DFT results

Crystal & Symmetry & Case & Functional & Remark & Result \\
\hline
ZrRhAg2 & I4/mmm & (100) surface, 3.8 Å film & PBEsol & - & surface energy 1.78 J/m² \\
NbRh & P4/mmm & Sb substituting for Rh, 1 in 16 & PET-OMat-S (machine-learned potential) & - & substitution energy 0.34 eV \\
tetragonal Ba2MnPt3Sn4 & #115 & neutral Vac_Sn (site 1 of 3), 30 atoms/cell & PBEsol+DMFT & - & largest lasting moment of a d shell in the paramagnet 3.617 μB; largest instantaneous moment of a d shell 3.732 μB \\
cubic CuAl7 & #225 & neutral Cu_Al (next to 10 Al and 2 Cu), 64 atoms/cell & HSE06 & - & density of states within about 0.4 eV of the Fermi level 0.319 states/eV per atom \\
rhombohedral SnSi6 & #160 & - & HSE06 & - & calculated widest gap near the Fermi level 0.588 eV; calculated gap between filled and empty levels 0.588 eV \\
LaScRhSi2 & I-4m2 & - & r2SCAN & - & formation energy -0.97 eV per atom \\
trigonal Ca2MgS3 & #164 & (11-20) slab, 9.7 Å thick layer & PBEsol & - & surface energy 0.97 J/m² \\
monoclinic NbWCN & #8 & neutral Vac_N (next to 1 Nb and 5 W), 24 atoms/cell & r2SCAN & - & density of states within about 0.4 eV of the Fermi level 0.305 states/eV per atom \\
CoSe & P-3m1 & neutral Co interstitial, 36-atom cell & rVV10 & - & density of states within about 0.4 eV of the Fermi level 1.080 states/eV per atom \\
orthorhombic MgGa2SnN4 & #25 & - & SCAN & - & onset of strong absorption (10 per μm) 2.989 eV; reflectance at 589 nm 19.35 %; refractive index at 589 nm 2.540; extinction coefficient at 589 nm 0.257; refractive index at 193 nm 2.512; extinction coefficient at 193 nm 1.190 \\
tetragonal Ta5NbRh2 & #115 & neutral Vac_Ta (site 1 of 2), 32 atoms per supercell, pure elements as reference & r2SCAN+SOC & doubtful: it includes the strain energy of another functional's geometry & formation energy 3.42 eV \\
tetragonal MnCo3 & #139 & (100) slab, 8.6 Å thick layer & PBEsol & doubtful & magnetic moment 1.25 μB per atom \\
hexagonal GeSi5 & #186 & neutral Vac_Si (site 4 of 5), 48 atoms/cell & HSE06 & doubtful: the cell, or its vacuum, may be too small for this result & calculated widest gap near the Fermi level 0.830 eV; calculated gap between filled and empty levels 0.830 eV \\
tetragonal Pb5SSe3Te & #107 & (100) slab, 6.5 Å thick layer & HSE06 & - & ionization energy 4.76 eV \\
tetragonal Cs2OsO2Cl4 & #139 & S_Cl, 25% S doping & MGGAC & - & net spin moment of the cell 0.999 μB; largest spin moment on one atom 0.423 μB \\
tetragonal Ba3ZrTa2O9 & #123 & neutral Vac_O (site 3 of 4), 30 atoms per supercell, pure elements as reference & HSE06 & doubtful: it includes the strain energy of another functional's geometry & formation energy 6.90 eV \\
tetragonal CrAu2 & #139 & neutral Vac_Au, Au-rich limit, 24-atom supercell & PET-OMat-S (machine-learned potential) & - & formation energy 1.13 eV \\
monoclinic Cd2ZnHg3S3Se3 & #8 & - & HSE06 & - & onset of strong absorption (10 per μm) 2.451 eV; refractive index at 193 nm 2.548; extinction coefficient at 193 nm 1.646 \\
Mo2SSeTe2 & C2/m & sheet, 1 layer & mBEEF & doubtful & electron affinity 4.70 eV \\
ScTiNi4Al2 & P4/mmm & Zr substituting for Ti, 1 in 4 & BEEF-vdW & - & substitution energy 0.12 eV \\
Sc4InAlN6 & Pmm2 & neutral N vacancy (site 4 of 6), 48-atom cell, from the pure elements & PET-OMAD-S (machine-learned potential) & - & formation energy 2.53 eV \\
hexagonal TiCr6P4 & #187 & - & LDA & - & density of states within about 0.4 eV of the Fermi level 1.040 states/eV per atom \\
two-layer pseudowollastonite (CaSiO3) & - & Se_Si (site 1 of 2), 1 of 6 replaced & PBEsol & doubtful: two programs disagree under PBEsol & substitution energy 7.75 eV \\
trigonal RaCo2F6 & #162 & neutral Vac_Co, 27 atoms per supercell, pure elements as reference & PBEsol & - & formation energy 0.18 eV \\
rhombohedral MgS2C2O6F6 & #148 & - & HSE06+D3 & - & calculated smallest direct gap 9.075 eV \\
MgTe & F-43m & Ge substituting for Te, 1 in 16 & WC & doubtful: it includes the strain energy of another functional's geometry & substitution energy 3.89 eV \\
orthorhombic TaPt & #51 & - & PBEsol & - & volume 15.9 Å³ per atom \\
hexagonal HfFePd6 & #194 & neutral Vac_Pd (site 2 of 2), 32 atoms per supercell, pure elements as reference & r2SCAN & - & formation energy 1.87 eV \\
monoclinic W5Mo7 & #12 & (100) slab, 13.3 Å thick layer & r2SCAN & - & work function 4.70 eV \\
hexagonal Ti5Co & #194 & (10-10) slab, 14.1 Å thick layer & SevenNet-l3i5 (machine-learned potential) & - & surface energy 1.10 J/m² \\
rhombohedral MgHg4Te5 & #160 & (010) slab, 9.2 Å thick layer & PBEsol & - & surface energy 0.21 J/m² \\
Co2Pt4Ni3 & C2/m & (100) surface, 12.2 Å film & MACE-MPA-0 (machine-learned potential) & - & surface energy 2.11 J/m² \\